{"compound": "GaN (P63mc) with Ge on 2.78% of the N sites (1.2×10²¹ cm⁻³)", "system": "periodic array of neutral dopants, at the undoped r2SCAN lattice, no spin-orbit coupling", "method": "r2SCAN", "remark": "not checked against measurements; the valence band edge is ill-defined", "calculated mean energy of the second-lowest majority-spin impurity band in the gap (above the valence band edge) [eV]": 0.81, "calculated bottom of the second-lowest majority-spin impurity band in the gap (above the valence band edge) [eV]": 0.69, "calculated top of the second-lowest majority-spin impurity band in the gap (above the valence band edge) [eV]": 1.06, "filling of the second-lowest majority-spin impurity band in the gap [%]": 100, "share on Ge of the second-lowest majority-spin impurity band in the gap [%]": 28, "share on Ge's neighbors of the second-lowest majority-spin impurity band in the gap [%]": 23}